PBEsol predicts that dititanium nitride(10-11) surface [No. 162] (12.9 Å thick layer) has a D(E) averaged from about 0.2 eV below to about 0.2 eV above EF of 0.917 states/eV per atom.